First-principles data

With PBE+U, we obtain for KMnSe2O8 in P-1, triclinic a lattice parameter along the a axis of 4.954 Å, a unit-cell parameter b of 5.150 Å and a unit-cell edge length c of 8.198 Å.